Computed values

Task: estimate the mBJ result for BaHf$_2$O$_6$Sr (Amm2) ((001) in-plane biaxial strain of -1%) (remark: doubtful).
Answer: directional harmonic mean hole mass ⟨1/m$_h$*⟩⁻¹ 1.436 mₑ

Q: What does PET-OMat-S (machine-learned potential) give for Ge$_2$Ir$_2$Pd$_4$Si (Pm)?
A: The cell volume per atom is 15.2 Å³ per atom.

Q: What does PBE give for a 2D form of CaH$_2$O$_2$ (in-plane ε$_{xx}$ = ε$_{yy}$ = +0.75%)?
A: The thickness d from the bottommost to the topmost atom is 4.198 Å, the d$_{min}$(O–first shell) is 0.969 Å and the longest O bond length in the first coordination shell is 0.969 Å.

Task: estimate the HSE06 result for BiCa$_4$NbS$_8$ (C2/m).
Answer: calculated direct gap E$_g$,dir 0.878 eV

Task: estimate the r2SCAN result for AgI$_3$Rb$_2$ (P-3m1) (fixed K$_2$AgI$_3$ cell) (remark: doubtful).
Answer: directional harmonic mean hole mass ⟨1/m$_h$*⟩⁻¹ 1.885 mₑ

Task: estimate the vdW-DF result for Mo$_3$S$_3$Te$_5$W (Pm) (at p = 3 GPa).
Answer: electron band mass 0.80 mₑ

Task: estimate the LDA result for In2GaAlSb4 (Cm) (+4.5% biaxial strain in the (001) plane, other dimensions held).
Answer: energy difference ΔE with respect to the unstrained lattice 40.78 meV atom⁻¹ and mean in-plane stress (negative in compression) 4.279 GPa

Task: estimate the PBEsol result for Al$_2$CoNi (R3m).
Answer: density of electronic states g(E) within roughly 0.2 eV on either side of the Fermi level 1.037 states/eV per atom, average Fermi velocity 2.323 10⁵ m/s, spin polarization P close to the Fermi level -42.96 %, highest spin moment of any atom 1.048 μ_B, directionally averaged bare plasma frequency 4.875 eV and ω$_p$ (basal plane) 4.924 eV